First-principles data

Ga1 P1 Rb1 (#12), (010) surface, 9.9 Å thick by DFT-HSE06 => mean nearest-neighbor separation 2.648 Å, slab thickness d between the centres of the outermost atoms 9.125 Å, separation of the closest pair of atoms 2.277 Å
Au5 Zn2 (#15), (100) surface, 12.7 Å thick by DFT-r2SCAN => mean nearest-neighbor separation 2.622 Å, slab thickness d between the centres of the outermost atoms 11.63 Å, separation of the closest pair of atoms 2.573 Å
TaV2Ge6 (C222), (001) surface, 13.2 Å film by DFT-r2SCAN => mean nearest-neighbor separation 2.578 Å, slab thickness d between the centres of the outermost atoms 11.48 Å, separation of the closest pair of atoms 2.517 Å
Nb8Au (I4/mmm), (101) surface, 12.7 Å film by DFT-r2SCAN => mean nearest-neighbor separation 2.745 Å, slab thickness d between the centres of the outermost atoms 11.28 Å, separation of the closest pair of atoms 2.611 Å
Y2NiZn (P4/mmm), (110) surface, 12.1 Å film by DFT-r2SCAN => mean nearest-neighbor separation 2.841 Å, slab thickness d between the centres of the outermost atoms 9.820 Å, separation of the closest pair of atoms 2.683 Å
Co1 Hf1 Si1 (#129), (100) surface, 7.4 Å thick by DFT-r2SCAN => mean nearest-neighbor separation 2.394 Å, slab thickness d between the centres of the outermost atoms 5.828 Å, separation of the closest pair of atoms 2.254 Å
Ir2 Ni1 (#139), (001) surface, 5.4 Å thick by DFT-r2SCAN => mean nearest-neighbor separation 2.550 Å, slab thickness d between the centres of the outermost atoms 3.385 Å, separation of the closest pair of atoms 2.550 Å
TiNb3C2N2 (I4/mmm), (100) surface, 10.9 Å film by DFT-r2SCAN => mean nearest-neighbor separation 2.134 Å, slab thickness d between the centres of the outermost atoms 9.096 Å, separation of the closest pair of atoms 2.053 Å